Compound; Space group; Case; Functional; Remark; Result
orthorhombic NbMoS2Se2; Pmm2, orthorhombic; neutral H interstitial defect, 24 atoms per supercell; r²SCAN+D3(BJ); -; N(E) within ~0.4 eV of EF 0.350 states/eV per atom
Sc3Sb2Te; C2/c; -; MACE-MPA-0 (machine-learned potential); -; ΔEf -1.04 eV/atom
trigonal CoCu3Al6; P3m1, trigonal; (11-20) surface plane, 8.1 Å thick film; r²SCAN; -; N(E) within ~0.2 eV of EF 0.301 states/eV per atom
ZrTi3N2; Amm2; neutral N vacancy (next to 5 Ti and 1 Zr), 24-atom cell; HSE12; -; N(E) within ~0.4 eV of EF 0.361 states/eV per atom
monoclinic In4GaAs3Sb2; Cm, monoclinic; -; PET-OMAD-S+D3(BJ) (machine-learned potential); -; bulk modulus K 54 GPa
orthorhombic RbAlS2; Ama2, orthorhombic; (110) surface plane, 13.1 Å thick film; HSE12+SOC; -; calculated smallest valence-to-conduction band gap at the same k-point 4.021 eV
Sc5SbTe4; I4/m; (001) surface, 8.7 Å film; LDA; -; work function φ 3.70 eV
Sc3Cu4Si2; P-62m; (10-10) surface, 16.4 Å film; WC; -; work function φ 3.14 eV
HfWCr4; F-43m; Ti substituting for Cr, 1 in 16; rMS-RPBEl; -; N(E) within ~0.4 eV of EF 0.854 states/eV per atom
trigonal BaYPt2P2; P-3m1, trigonal; (11-20) surface plane, 8.2 Å thick film; WC; doubtful; N(E) within ~0.2 eV of EF 0.695 states/eV per atom
orthorhombic RbKAuSb; Ama2, orthorhombic; neutral K vacancy defect, relative to the pure elements, supercell of 32 atoms; r²SCAN+D3(BJ); -; ΔEf 1.75 eV
hexagonal SrCo3Ge2; P6/mmm, hexagonal; Ir dopant on a Co site, 1/18 substitution; rev-vdW-DF2; -; N(E) within ~0.4 eV of EF 0.895 states/eV per atom
PbCdSTe; Pmm2; neutral S vacancy (next to 2 Cd and 4 Pb), 32-atom cell, from the pure elements; LDA; doubtful: it includes the strain energy of another functional's geometry; ΔEf 1.67 eV
InCu3O2; Cmce; -; HSEsol; -; calculated band gap 0.00 eV
rhombohedral Sr4SnO6; R-3c, rhombohedral; Ga dopant on a Sn site, 1/4 substitution; r²SCAN+rVV10; -; "total spin moment ms of the cell 1 Bohr magnetons; largest local spin magnetic moment μ_spin 0.131 Bohr magnetons"
orthorhombic Ba2Cu3O5; Cmmm, orthorhombic; neutral O vacancy defect (site 3 of 3), 50 atoms per supercell; GGA-PBEsol; -; N(E) within ~0.4 eV of EF 0.277 states/eV per atom
Co2AgCu; R-3m; (11-20) surface, 5.2 Å film; HSE06; -; net magnetization 1.03 μB/atom
Ag3Sn; Imm2; (100) surface, 9.4 Å film; HSE06; doubtful; N(E) within ~0.2 eV of EF 0.373 states/eV per atom
tetragonal BeS; P42/mnm, tetragonal; -; MVS; -; "onset of the high-absorption region (α ≥ 10/μm) 6.221 eV; reflectance at 589 nm 14.81 %; optical constant n at 589 nm 2.251; extinction coefficient k at 589 nm 0.000; optical constant n at 193 nm 3.593; extinction coefficient k at 193 nm 0.299"
orthorhombic Y2Cu3InGa4; C222, orthorhombic; Sn dopant on a Ga site (site 1 of 3), 1/12 substitution; r²SCAN+SOC; doubtful: it includes the strain energy of another functional's geometry; ΔE_sub 0.40 eV
HfW2MoSi8; Fmmm; Ge substituting for Si (next to 1 Mo, 5 Si and 4 W), 1 in 16; GGA-PBEsol; -; N(E) within ~0.4 eV of EF 0.292 states/eV per atom
triclinic Ni3AuSn2Bi; P1, triclinic; -; GGA-PBEsol; -; N(E) within ~0.4 eV of EF 0.517 states/eV per atom
hexagonal Li2Ba2SbBi; P-6m2, hexagonal; -; LDA; -; calculated smallest valence-to-conduction band gap at the same k-point 0.717 eV
monoclinic InMoO4F; C2/m, monoclinic; As dopant on an O site (site 3 of 3), 1/16 substitution; r²SCAN; -; ΔE_sub 4.92 eV
rocksalt NbC; -; Mg dopant on a Nb site, 1/16 substitution; LDA; -; N(E) within ~0.4 eV of EF 0.361 states/eV per atom
HfZr2PdNiCuAl3; Pm; -; HSE06; -; "N(E) within ~0.4 eV of EF 0.452 states/eV per atom; energy of mixing ΔE_mix (reference states: Zr3PdNiCuAl3 and Hf3PdNiCuAl3, both in space group P-6) -0.930 meV per atom"
tetragonal ordered Sn0.1Ge0.9; I-4m2, tetragonal; neutral Ge vacancy defect (site 1 of 5), 30 atoms per supercell; LDA; -; N(E) within ~0.4 eV of EF 0.210 states/eV per atom
Zr2TiSe6; P-31m; sheet, 1 layer; vdW-DF3-opt2; -; cleaving energy 0.36 J/m²
tetragonal Zr2SiGeO8; I-4m2, tetragonal; -; MACE-MPA-0+D3(BJ) (machine-learned potential); -; bulk modulus K 206 GPa
monoclinic Au3Ag2In2; C2/m, monoclinic; -; MS-PBEl; doubtful: it includes the strain energy of another functional's geometry; ΔEf -0.11 eV/atom
orthorhombic SrThBr6; Pmma, orthorhombic; 2D slab, 2 ML; HLE17; -; ionisation energy 8.25 eV
tetragonal Cr3Si4; I4/mmm, tetragonal; (110) surface plane, 4.3 Å thick film; r²SCAN; -; net magnetization 0.27 μB/atom